{"formula": "TiPtS4", "sg": "P2/m, no. 10", "case": "on the lattice of HfPtS4", "xc": "PBE", "hole mass (harmonic mean over directions) [m_e]": 0.590}
{"formula": "WMoS4", "case": "sheet", "xc": "GLLB-SC", "hole mass (harmonic mean over directions) [m_e]": 0.480}
{"formula": "ordered Ga0.5Al0.5Sb", "sg": "Cm, no. 8", "case": "+4.5% shear strain between [100] and [010]", "xc": "vdW-DF-cx", "hole mass (harmonic mean over directions) [m_e]": 0.068}
{"formula": "Al3GaSb2As2", "sg": "Cmm2", "case": "+1.2% biaxial strain in the (001) plane", "xc": "LDA", "hole mass (harmonic mean over directions) [m_e]": 0.145, "energy relative to the unstrained cell [meV/atom]": 2.259, "mean in-plane stress, positive in tension [GPa]": 1.172}
{"formula": "fluorite CdF2", "case": "at 12 GPa", "xc": "PBEsol", "hole mass (harmonic mean over directions) [m_e]": 2.854}
{"formula": "AlB3N4", "sg": "Pm, no. 6", "xc": "rev-vdW-DF2", "remark": "doubtful", "hole mass (harmonic mean over directions) [m_e]": 0.961}
{"formula": "NaLiS2", "sg": "P3m1", "xc": "TPSS", "remark": "doubtful", "hole mass (harmonic mean over directions) [m_e]": 0.943}
{"formula": "CsGeI2Br", "sg": "P4/mmm", "xc": "PBEsol+D3(BJ)", "remark": "doubtful: the gap is so narrow that the bands may be inverted", "hole mass (harmonic mean over directions) [m_e]": 0.024}